Task: estimate the r2SCAN+SOC result for WO3 (Cmcm).
Answer: valence-band spin splitting 0.00 meV, linear spin-splitting coefficient for holes 0.00 eV Å, conduction-band spin splitting 0.00 meV and conduction band spin splitting parameter αc 0.00 eV Å

Task: estimate the r2SCAN+SOC result for Pb5Ga3F19 (I4cm).
Answer: valence-band spin splitting 0.00 meV and conduction-band spin splitting 18 meV

Task: estimate the r2SCAN+SOC result for TcSbO2F8 (P2_1/c).
Answer: valence-band spin splitting 0.00 meV, linear spin-splitting coefficient for holes 0.00 eV Å, conduction-band spin splitting 0.00 meV and conduction band spin splitting parameter αc 0.00 eV Å

Q: What does r2SCAN+SOC give for TlCaLaBr6 (P-31c)?
A: The valence-band spin splitting is 0.00 meV, the linear spin-splitting coefficient for holes is 0.00 eV Å, the conduction-band spin splitting is 0.00 meV and the conduction band spin splitting parameter αc is 0.00 eV Å.

Q: What does r2SCAN+SOC give for TlPdAuCl6 (Cm)?
A: The valence-band spin splitting is 16 meV, the linear spin-splitting coefficient for holes is 0.11 eV Å and the conduction-band spin splitting is 24 meV.

Task: estimate the r2SCAN+SOC result for 6H-CdI2 (P-3m1).
Answer: valence-band spin splitting 0.00 meV, linear spin-splitting coefficient for holes 0.00 eV Å, conduction-band spin splitting 0.00 meV and conduction band spin splitting parameter αc 0.00 eV Å

Task: estimate the r2SCAN+SOC result for NaGeBr3 (R3c).
Answer: valence-band spin splitting 0.00 meV and conduction-band spin splitting 0.00 meV

Q: What does r2SCAN+SOC give for C12H10CdN6O3 (P-1)?
A: The valence-band spin splitting is 0.00 meV, the linear spin-splitting coefficient for holes is 0.00 eV Å, the conduction-band spin splitting is 0.00 meV and the conduction band spin splitting parameter αc is 0.00 eV Å.

Task: estimate the r2SCAN+SOC result for GaAlSe3 (Cc).
Answer: valence-band spin splitting 9 meV, linear spin-splitting coefficient for holes 0.21 eV Å and conduction-band spin splitting 4 meV

Task: estimate the r2SCAN+SOC result for Ba2SeF2 (Fddd).
Answer: valence-band spin splitting 0.00 meV, linear spin-splitting coefficient for holes 0.00 eV Å, conduction-band spin splitting 0.00 meV and conduction band spin splitting parameter αc 0.00 eV Å

Task: estimate the r2SCAN+SOC result for K2CrO4 (Pnma).
Answer: valence-band spin splitting 0.00 meV, linear spin-splitting coefficient for holes 0.00 eV Å, conduction-band spin splitting 0.00 meV and conduction band spin splitting parameter αc 0.00 eV Å

Q: What does r2SCAN+SOC give for K3NaPt2O6 (C2/m)?
A: The valence-band spin splitting is 0.00 meV, the linear spin-splitting coefficient for holes is 0.00 eV Å, the conduction-band spin splitting is 0.00 meV and the conduction band spin splitting parameter αc is 0.00 eV Å.

Task: estimate the r2SCAN+SOC result for K6CdTe4 (P6_3mc).
Answer: valence-band spin splitting 8 meV, linear spin-splitting coefficient for holes 0.14 eV Å and conduction-band spin splitting 0.00 meV

Task: estimate the r2SCAN+SOC result for C5H6NO3P (Pna2_1).
Answer: valence-band spin splitting 0.00 meV and conduction-band spin splitting 0.00 meV

Task: estimate the r2SCAN+SOC result for YAg3Co4O12 (Im-3).
Answer: valence-band spin splitting 0.00 meV, linear spin-splitting coefficient for holes 0.00 eV Å, conduction-band spin splitting 0.00 meV and conduction band spin splitting parameter αc 0.00 eV Å

Q: What does r2SCAN+SOC give for Fr2PoBr6 (Fm-3m)?
A: The valence-band spin splitting is 0.00 meV, the linear spin-splitting coefficient for holes is 0.00 eV Å, the conduction-band spin splitting is 0.00 meV and the conduction band spin splitting parameter αc is 0.00 eV Å.

Task: estimate the r2SCAN+SOC result for CsKPtF6 (P-31c).
Answer: valence-band spin splitting 0.00 meV, linear spin-splitting coefficient for holes 0.00 eV Å, conduction-band spin splitting 0.00 meV and conduction band spin splitting parameter αc 0.00 eV Å

Task: estimate the r2SCAN+SOC result for Hg2O(NO3) (P2_1/c).
Answer: valence-band spin splitting 0.00 meV, linear spin-splitting coefficient for holes 0.00 eV Å, conduction-band spin splitting 0.00 meV and conduction band spin splitting parameter αc 0.00 eV Å

Q: What does r2SCAN+SOC give for RbV2IO8 (C2/m)?
A: The valence-band spin splitting is 0.00 meV, the linear spin-splitting coefficient for holes is 0.00 eV Å, the conduction-band spin splitting is 0.00 meV and the conduction band spin splitting parameter αc is 0.00 eV Å.

Q: What does r2SCAN+SOC give for CdTeF6 (R-3)?
A: The valence-band spin splitting is 0.00 meV, the linear spin-splitting coefficient for holes is 0.00 eV Å, the conduction-band spin splitting is 0.00 meV and the conduction band spin splitting parameter αc is 0.00 eV Å.

Task: estimate the r2SCAN+SOC result for SbSe2 (C2/m).
Answer: valence-band spin splitting 0.00 meV, linear spin-splitting coefficient for holes 0.00 eV Å, conduction-band spin splitting 0.00 meV and conduction band spin splitting parameter αc 0.00 eV Å

Q: What does r2SCAN+SOC give for La2BiO5 (C2)?
A: The valence-band spin splitting is 71 meV, the conduction-band spin splitting is 0.00 meV and the conduction band spin splitting parameter αc is 0.07 eV Å.

Task: estimate the r2SCAN+SOC result for Fr2B2S5 (Cmcm).
Answer: valence-band spin splitting 0.00 meV, linear spin-splitting coefficient for holes 0.00 eV Å, conduction-band spin splitting 0.00 meV and conduction band spin splitting parameter αc 0.00 eV Å

Q: What does r2SCAN+SOC give for YPSe3S (P-1)?
A: The valence-band spin splitting is 0.00 meV, the linear spin-splitting coefficient for holes is 0.00 eV Å, the conduction-band spin splitting is 0.00 meV and the conduction band spin splitting parameter αc is 0.00 eV Å.

Task: estimate the r2SCAN+SOC result for Sr3IO6 (R-3).
Answer: valence-band spin splitting 0.00 meV, linear spin-splitting coefficient for holes 0.00 eV Å, conduction-band spin splitting 0.00 meV and conduction band spin splitting parameter αc 0.00 eV Å

Task: estimate the r2SCAN+SOC result for Ba8In6O17 (C2/m).
Answer: valence-band spin splitting 0.00 meV, linear spin-splitting coefficient for holes 0.00 eV Å, conduction-band spin splitting 0.00 meV and conduction band spin splitting parameter αc 0.00 eV Å

Q: What does r2SCAN+SOC give for KBa2PaSe5 (Immm)?
A: The valence-band spin splitting is 0.00 meV, the linear spin-splitting coefficient for holes is 0.00 eV Å, the conduction-band spin splitting is 0.00 meV and the conduction band spin splitting parameter αc is 0.00 eV Å.

Task: estimate the r2SCAN+SOC result for Rb2TlInO4 (P2/m).
Answer: valence-band spin splitting 0.00 meV, linear spin-splitting coefficient for holes 0.00 eV Å, conduction-band spin splitting 0.00 meV and conduction band spin splitting parameter αc 0.00 eV Å

Task: estimate the r2SCAN+SOC result for Cs3K3CdCl8 (R-3m).
Answer: valence-band spin splitting 0.00 meV, linear spin-splitting coefficient for holes 0.00 eV Å, conduction-band spin splitting 0.00 meV and conduction band spin splitting parameter αc 0.00 eV Å

Q: What does r2SCAN+SOC give for Ba2GeF8 (C2/m)?
A: The valence-band spin splitting is 0.00 meV, the linear spin-splitting coefficient for holes is 0.00 eV Å, the conduction-band spin splitting is 0.00 meV and the conduction band spin splitting parameter αc is 0.00 eV Å.

Task: estimate the r2SCAN+SOC result for UH12C8O6 (P-1).
Answer: valence-band spin splitting 0.00 meV, linear spin-splitting coefficient for holes 0.00 eV Å, conduction-band spin splitting 0.00 meV and conduction band spin splitting parameter αc 0.00 eV Å

Task: estimate the r2SCAN+SOC result for K2ZnO2 (Ibam).
Answer: valence-band spin splitting 0.00 meV, linear spin-splitting coefficient for holes 0.00 eV Å, conduction-band spin splitting 0.00 meV and conduction band spin splitting parameter αc 0.00 eV Å